{"compound": "antipolar orthorhombic (Pbca) HfO2 with S on 1.56% of the anion sites", "system": "stress-free, Hf32O63S cell", "method": "r2SCAN+rVV10", "remark": "not checked against measurements", "pseudocubic short-axis length [Å]": 5.010, "second-longest pseudocubic lattice parameter [Å]": 5.057, "longest pseudocubic lattice parameter [Å]": 5.238}
{"compound": "GaP (F-43m) with C on 6.25% of the P sites (1.5×10²¹ cm⁻³)", "system": "periodic array of neutral dopants, at the undoped r2SCAN lattice, no spin-orbit coupling", "method": "LAK on r2SCAN geometries", "remark": "not checked against measurements", "calculated E_g (undoped host) [eV]": 2.241}
{"compound": "NbAl3", "space_group": "I4/mmm", "system": "He trapped at a vacancy of Nb, He next to 12 Al, including the vacancy's formation, He taken from He gas, removed Nb referred to the pure element", "method": "RPBE on rescaled r2SCAN geometries", "remark": "not checked against measurements", "E_sol (no ZPE) [eV]": 3.42, "ZPE-corrected solution energy (ZPE from r2SCAN) [eV]": 3.50}
{"compound": "tantalum hemicarbide (Ta2C)", "space_group": "No. 164", "system": "Os on the C site (Os_C)", "method": "RPBE on r2SCAN geometries", "remark": "not checked against measurements", "dissolution energy of Os with bulk Os and diamond as reference states [eV]": 7.33}
{"compound": "Ni-substituted Al site at the metastable RuAl(110)–O-terminal α-quartz SiO2(0001) coincidence-lattice interface", "system": "ground-state solute site, one solute per 1.26 nm² of interface, lattice-matched at 10:6 surface cells with a 0° twist, SiO2 strained by 1.1% and -1%", "method": "r2SCAN", "remark": "an idealized interface, with no sites tried inside the SiO2; the partner has distorted; the clean interface may be only metastable; the host has moments that may be an artifact; the interface was relaxed in a higher electronic state", "distance from the Ni solute to the nearest Al atom [Å]": 2.39, "distance from the Ni solute to the nearest Ru atom [Å]": 2.54, "distance from the Ni solute to the nearest O atom [Å]": 3.07, "Bader charge of solute Ni [e]": -0.43, "local magnetic moment of the Ni solute from Hirshfeld analysis [μ_B]": 0.33, "site volume of the Ni solute from Voronoi tessellation [Å³]": 13.3}
{"compound": "aq. H2O2 oxidation of AlCl2(H2O)-PH2 (Al-P bond, AlP cluster model)", "system": "microsolvated by 3 additional H2O, c(etchant) = 1 mol/L, oxidation in multiple steps", "method": "DLPNO-CCSD(T)/CBS//B3LYP-D4 plus ωB97M-V/SMD solvation", "remark": "this method missed its lab check; includes the metal's uptake of water; the metal may hold too few waters", "free energy of the pre-reaction complex with respect to the isolated reactants at 25 °C [kJ/mol]": 5.6, "free energy of the first TS referenced to the isolated reactants, 3 H transferred, T = 25 °C [kJ/mol]": 44.0, "ΔG_INT1 vs. separate reactants (bond unbroken, no new ligand other than H2O on the metal, 25 °C) [kJ/mol]": -51.6, "Gibbs free energy of TS2 (Al–O bond formation) relative to the separated reactants at 25 °C [kJ/mol]": -29.0, "Gibbs free energy of the second intermediate (bond intact, new non-water ligand on the metal) relative to the separated reactants at 25 °C [kJ/mol]": -41.0, "free energy at 25 °C of the third activated complex (2 hydrogen transfers) with the separated reactants taken as zero [kJ/mol]": -8.8}
{"compound": "zinc-blende aluminum antimonide", "system": "Au on the Al site (Au_Al), dopant-favourable growth limit, (Δμ_Au, Δμ_Al) = (-0.42, -0.48) eV with respect to the elements", "method": "r2SCAN+rVV10 with HSE06 band edges", "remark": "the defect may not keep this charge in a larger cell; not checked against measurements", "defect formation energy at the valence band maximum (q = +1) [eV]": 2.05}
{"compound": "monoclinic ZrO2", "space_group": "P21/c", "system": "Cl on O's site, on the O site with 3 Zr neighbours at a mean 2.09 Å, net spin 1 μB at charge 0 and 0 μB at charge -1", "method": "HISS + one-dimensional multiphonon theory with HSE06 coupling", "remark": "a lower electronic state was found; near or past the s-wave limit, so it only shows fast capture; such values missed their lab check badly, and real capture can be far faster", "direct MPE electron capture cross section at 300 K (initial charge 0) [cm²]": 5.6e-15}
{"compound": "Y-substituted polar orthorhombic HfO2 with Y on 6.25% of cation sites and 1.56% of the O sites vacant to compensate it", "system": "(111) film, -2% biaxial strain, Hf30Y2O63 SQS cell, homogeneous polarization switching via Pbcm with O crossing the cation planes", "method": "r2SCAN+rVV10", "volume per cation at the transition state [Å³]": 32.21, "calculated bandgap energy (at the transition state) [eV]": 3.74}
{"compound": "2H-MoTe2 (P63/mmc) with Nb on 4.17% of the Mo sites (5.4×10²⁰ cm⁻³)", "system": "bulk layered crystal, periodic array of neutral dopants, at the undoped r2SCAN+rVV10 lattice, no spin-orbit coupling", "method": "r2SCAN on r2SCAN+rVV10 geometries", "remark": "the same calculation in HSE06 missed its lab check", "hole optical effective mass along c from the rigid bands of the pristine host at equal carrier density [m0]": 2.08, "optical (conductivity) effective mass of holes normal to the c axis (undoped host, RBA, same carrier density) [m0]": 1.04}
{"compound": "alpha-aluminum oxide", "system": "Si–C complex (Si_Al–C_O), charge +2, spin 1/2, about C1 symmetry, nucleus: Si with 5 O at 1.78 to 1.92 Å and 1 C at 1.87 Å, part of the defect, 1.87 Å from the atom with the most spin", "method": "HSE06", "remark": "the isotropic part lacks core polarization", "weakest principal silicon-29 hyperfine coupling [MHz]": 40.0, "middle principal silicon-29 HFC value by magnitude [MHz]": 40.3, "largest-magnitude principal value of the ²⁹Si hyperfine tensor [MHz]": 42.3}
{"compound": "amorphous-phase InGaZnO4", "system": "reaction In-O + HBr → In-Br + H-O of one molecule with one In-O bond, one In–O bond (2.09 Å, chosen for a low saddle-point energy), In under attack 5-fold coordinated by O, leaving O shared by 1 Zn and 2 In at 93° and 132° to the bond", "method": "PBE0-D3(BJ) on r2SCAN+rVV10 geometries", "remark": "a learned potential made the glass; the molecule falls apart with no barrier", "calculated Γ–Γ gap of the periodic cell in the product configuration [eV]": 3.05}